At the transition-state theory with Eckart tunneling on PW6B95-D3(BJ)//ωB97X-D3(BJ) level, the gas-phase abstraction Ir(cod)Cp + CH3 → Ir(cyclo[CH2CH2CHCHCH2CHCHCH])Cp + CH4 (cod: 1,5-cyclooctadiene) (remark: not checked against measurements) shows a log10 rate constant (cm3 molecule-1 s-1, 100 °C, high-P limit) of -16.4, a log10 rate constant (cm3 molecule-1 s-1, 200 °C, high-P limit) of -15.8, a log10 rate constant (cm3 molecule-1 s-1, 300 °C, high-P limit) of -15.4 and a log10 rate constant (cm3 molecule-1 s-1, 400 °C, high-P limit) of -15.1.

According to transition-state theory with Eckart tunneling on ωB97M-V//ωB97X-D3(BJ) (ωB97X-V for some structures), the protonolysis reaction W(NH<sub>2</sub>)F<sub>5</sub>(g) + NH<sub>3</sub>(g) → W(NH<sub>2</sub>)<sub>2</sub>F<sub>4</sub>(g) + HF(g) (remark: this method missed its lab check on rates) has a log10 rate constant (cm3 molecule-1 s-1, 100 °C, high-P limit) of -23.3, a log10 rate constant (cm3 molecule-1 s-1, 200 °C, high-P limit) of -21.4, a log10 rate constant (cm3 molecule-1 s-1, 300 °C, high-P limit) of -20.0 and a log10 rate constant (cm3 molecule-1 s-1, 400 °C, high-P limit) of -19.1.

At the transition-state theory with Eckart tunneling on r2SCAN-D4//ωB97X-D3(BJ) level, the protonolysis reaction GeCl<sub>2</sub>(OCH<sub>3</sub>)<sub>2</sub>(g) + CH<sub>3</sub>OH(g) → GeCl(OCH<sub>3</sub>)<sub>3</sub>(g) + HCl(g) (remark: the same calculation in ωB97M-V missed its lab check on rates) shows a log10 rate constant (cm3 molecule-1 s-1, 100 °C, high-P limit) of -21.1, a log10 rate constant (cm3 molecule-1 s-1, 200 °C, high-P limit) of -19.8, a log10 rate constant (cm3 molecule-1 s-1, 300 °C, high-P limit) of -18.9 and a log10 rate constant (cm3 molecule-1 s-1, 400 °C, high-P limit) of -18.2.

According to transition-state theory with Eckart tunneling on PBE0-D3(BJ)//ωB97X-D3(BJ), the gas-phase oxidative addition Pt(acac)2 + CH4 → PtH(acac)2(CH3) (acac: acetylacetonate) (remark: the same calculation in ωB97M-V missed its lab check on rates; may be far slower at low pressure) has a log10 rate constant (cm3 molecule-1 s-1, 100 °C, high-P limit) of -34.0, a log10 rate constant (cm3 molecule-1 s-1, 200 °C, high-P limit) of -29.3, a log10 rate constant (cm3 molecule-1 s-1, 300 °C, high-P limit) of -26.2 and a log10 rate constant (cm3 molecule-1 s-1, 400 °C, high-P limit) of -24.0.

According to transition-state theory with Eckart tunneling on r2SCAN-D4//ωB97X-D3(BJ), the gas-phase oxidative addition Ru(Me-amd)2(CO) + CH4 → RuH(Me-amd)2(CH3)(CO) (Me-amd: N,N'-dimethylacetamidinate) (remark: the same calculation in ωB97M-V missed its lab check on rates; one step's saddle wasn't found in DFT; may be far slower at low pressure) has a log10 rate constant (cm3 molecule-1 s-1, 100 °C, high-P limit) of -27.1, a log10 rate constant (cm3 molecule-1 s-1, 200 °C, high-P limit) of -24.2, a log10 rate constant (cm3 molecule-1 s-1, 300 °C, high-P limit) of -22.2 and a log10 rate constant (cm3 molecule-1 s-1, 400 °C, high-P limit) of -20.8.

According to transition-state theory with Eckart tunneling on PW6B95-D3(BJ)//ωB97X-D3(BJ), the gas-phase ligand exchange Co(CH2CHCH2)(CO)3 + Al(C2H5)3 → Co(C2H5)(CO)3 + Al(CH2CHCH2)(C2H5)2 (remark: not checked against measurements; a lower saddle may exist) has a log10 rate constant (cm3 molecule-1 s-1, 100 °C, high-P limit) of -23.4, a log10 rate constant (cm3 molecule-1 s-1, 200 °C, high-P limit) of -21.9, a log10 rate constant (cm3 molecule-1 s-1, 300 °C, high-P limit) of -20.9 and a log10 rate constant (cm3 molecule-1 s-1, 400 °C, high-P limit) of -20.2.

According to transition-state theory with Eckart tunneling on PW6B95-D3(BJ)//ωB97X-D3(BJ), the protolytic ligand substitution of HfCl<sub>4</sub>(g) with (CH<sub>3</sub>)<sub>3</sub>CNH<sub>2</sub>(g) that produces Hf((CH<sub>3</sub>)<sub>3</sub>CNH)Cl<sub>3</sub>(g) and releases HCl(g) (remark: the same calculation in ωB97M-V missed its lab check on rates) has a log10 rate constant (cm3 molecule-1 s-1, 100 °C, high-P limit) of -22.2, a log10 rate constant (cm3 molecule-1 s-1, 200 °C, high-P limit) of -20.7, a log10 rate constant (cm3 molecule-1 s-1, 300 °C, high-P limit) of -19.6 and a log10 rate constant (cm3 molecule-1 s-1, 400 °C, high-P limit) of -18.8.

At the transition-state theory with Eckart tunneling on ωB97M-V//ωB97X-D3(BJ) level, the protonolysis reaction SiH(OCH<sub>3</sub>)<sub>3</sub>(g) + H<sub>2</sub>(g) → SiH<sub>2</sub>(OCH<sub>3</sub>)<sub>2</sub>(g) + CH<sub>3</sub>OH(g) (remark: this method missed its lab check on rates) shows a log10 rate constant (cm3 molecule-1 s-1, 100 °C, high-P limit) of -43.0, a log10 rate constant (cm3 molecule-1 s-1, 200 °C, high-P limit) of -36.6, a log10 rate constant (cm3 molecule-1 s-1, 300 °C, high-P limit) of -32.4 and a log10 rate constant (cm3 molecule-1 s-1, 400 °C, high-P limit) of -29.4.

At the transition-state theory with Eckart tunneling on r2SCAN-D4//ωB97X-D3(BJ) level, the gas-phase ligand exchange Pt(MeCp)(CH3)3 + Al(C2H5)3 → Pt(C2H5)(MeCp)(CH3)2 + Al(C2H5)2(CH3) (remark: not checked against measurements; a lower saddle may exist) shows a log10 rate constant (cm3 molecule-1 s-1, 100 °C, high-P limit) of -25.9, a log10 rate constant (cm3 molecule-1 s-1, 200 °C, high-P limit) of -24.1, a log10 rate constant (cm3 molecule-1 s-1, 300 °C, high-P limit) of -22.9 and a log10 rate constant (cm3 molecule-1 s-1, 400 °C, high-P limit) of -22.0.

According to transition-state theory with Eckart tunneling on PBE0-D3(BJ)//ωB97X-D3(BJ), the protolytic ligand substitution of NbCl<sub>5</sub>(g) with CH<sub>3</sub>C(O)OH(g) that produces Nb(CH<sub>3</sub>C(O)O)Cl<sub>4</sub>(g) and releases HCl(g) (remark: the same calculation in ωB97M-V missed its lab check on rates; overstated, as the saddle lies below the reactants) has a log10 rate constant (cm3 molecule-1 s-1, 100 °C, high-P limit) of -14.8, a log10 rate constant (cm3 molecule-1 s-1, 200 °C, high-P limit) of -14.6, a log10 rate constant (cm3 molecule-1 s-1, 300 °C, high-P limit) of -14.4 and a log10 rate constant (cm3 molecule-1 s-1, 400 °C, high-P limit) of -14.3.

At the transition-state theory with Eckart tunneling on PBE0-D3(BJ)//ωB97X-D3(BJ) level, the gas-phase protolysis Ni(CH2CHCH2)2 + CH3C(O)OH → Ni(CH2CHCH2)(CH3C(O)O) + CH3CHCH2 (remark: the same calculation in ωB97M-V missed its lab check on rates) shows a log10 rate constant (cm3 molecule-1 s-1, 100 °C, high-P limit) of -19.4, a log10 rate constant (cm3 molecule-1 s-1, 200 °C, high-P limit) of -18.5, a log10 rate constant (cm3 molecule-1 s-1, 300 °C, high-P limit) of -17.9 and a log10 rate constant (cm3 molecule-1 s-1, 400 °C, high-P limit) of -17.4.

According to transition-state theory with Eckart tunneling on ωB97M-V//ωB97X-D3(BJ), the gas-phase protolysis Sc(acac)3 + HI → Sc(acac)2I + Hacac (Hacac: acetylacetone (enol), acac: acetylacetonate) (remark: this method missed its lab check on rates; overstated, as the saddle lies below the reactants) has a log10 rate constant (cm3 molecule-1 s-1, 100 °C, high-P limit) of -15.0, a log10 rate constant (cm3 molecule-1 s-1, 200 °C, high-P limit) of -14.9, a log10 rate constant (cm3 molecule-1 s-1, 300 °C, high-P limit) of -14.9 and a log10 rate constant (cm3 molecule-1 s-1, 400 °C, high-P limit) of -14.8.

According to transition-state theory with Eckart tunneling on ωB97M-V//ωB97X-D3(BJ), the protonolysis reaction BCl<sub>2</sub>CH<sub>3</sub>(g) + HCl(g) → BCl<sub>3</sub>(g) + CH<sub>4</sub>(g) (remark: this method missed its lab check on rates) has a log10 rate constant (cm3 molecule-1 s-1, 100 °C, high-P limit) of -31.9, a log10 rate constant (cm3 molecule-1 s-1, 200 °C, high-P limit) of -28.0, a log10 rate constant (cm3 molecule-1 s-1, 300 °C, high-P limit) of -25.4 and a log10 rate constant (cm3 molecule-1 s-1, 400 °C, high-P limit) of -23.6.

At the transition-state theory with Eckart tunneling on r2SCAN-D4//ωB97X-D3(BJ) level, the gas-phase silylation Ru(C2H5)Cp(CO)2 + SiH2Cl2 → Ru(SiHCl2)Cp(CO)2 + C2H6 (remark: not checked against measurements; part of the path wasn't followed, so the barrier may be higher; a lower saddle may exist) shows a log10 rate constant (cm3 molecule-1 s-1, 100 °C, high-P limit) of -37.3, a log10 rate constant (cm3 molecule-1 s-1, 200 °C, high-P limit) of -32.7, a log10 rate constant (cm3 molecule-1 s-1, 300 °C, high-P limit) of -29.7 and a log10 rate constant (cm3 molecule-1 s-1, 400 °C, high-P limit) of -27.5.

According to transition-state theory with Eckart tunneling on ωB97M-V//ωB97X-D3(BJ), the gas-phase oxidative addition Pt(CH3)2(cod) + HBr → PtH(CH3)2(cod)Br (cod: 1,5-cyclooctadiene) (remark: this method missed its lab check on rates; may be far slower at low pressure) has a log10 rate constant (cm3 molecule-1 s-1, 100 °C, high-P limit) of -24.4, a log10 rate constant (cm3 molecule-1 s-1, 200 °C, high-P limit) of -22.1, a log10 rate constant (cm3 molecule-1 s-1, 300 °C, high-P limit) of -20.6 and a log10 rate constant (cm3 molecule-1 s-1, 400 °C, high-P limit) of -19.5.

At the transition-state theory with Eckart tunneling on r2SCAN-D4//ωB97X-D3(BJ) level, the gas-phase ligand exchange TaH(CH3O)4 + SiH4 → TaH2(CH3O)3 + SiH3OCH3 (remark: not checked against measurements) shows a log10 rate constant (cm3 molecule-1 s-1, 100 °C, high-P limit) of -19.7, a log10 rate constant (cm3 molecule-1 s-1, 200 °C, high-P limit) of -18.5, a log10 rate constant (cm3 molecule-1 s-1, 300 °C, high-P limit) of -17.7 and a log10 rate constant (cm3 molecule-1 s-1, 400 °C, high-P limit) of -17.1.